crystal & system & method & three-dimensional migration energy [eV] \\
\hline
diamond-cubic germanium & migration of the phosphorus interstitial, q = +1 & r2SCAN & 0.38 \\